DFT results

Task: estimate the HSE12s result for Mo6NbV (P4/mmm).
Answer: D(E) averaged from about 0.4 eV below to about 0.4 eV above EF 0.424 states/eV per atom

Task: estimate the HSE06 hybrid DFT result for S substituting for P (site 1 of 5) in Ga6Al2P5Sb3 (R3m) (6.67% S).
Answer: calculated highest occupied to lowest unoccupied eigenvalue gap 0.000 eV

Task: estimate the r2SCAN meta-GGA result for a hafnium-for-titanium substitution (Hf_Ti) (next to 4 Co, 4 Mo and 6 Ti) in Co3MoTi4 (P4/mmm) (1 of 16 replaced).
Answer: D(E) averaged from about 0.4 eV below to about 0.4 eV above EF 0.954 states/eV per atom

Task: estimate the r²SCAN+D3(BJ) result for a 2D sheet of PdSe6WZr (Cm) (1-layer slab).
Answer: cleavage energy Ecl 0.46 J m-2

Task: estimate the DFT (PBEsol) result for ClCs3F2(10-10) (P-3m1) (11.4 Å thick film).
Answer: electron affinity χ 1.27 eV

Task: estimate the PET-OMAD-S (machine-learned potential) result for Cu4Ti(100) (I4/m) (11.6 Å thick film).
Answer: E_surf 2.28 J m-2

Q: What does HSE03 give for a (10-11)-oriented slab of O2Zr3 (~12 Å thick, outermost Zr replaced by Hf) (remark: doubtful: this k-mesh is coarse for a metal)?
A: The work function is 2.96 eV.

Task: estimate the HSEsol result for O8SnV3 (P2).
Answer: largest single-site spin moment (m_max) 1.048 Bohr magnetons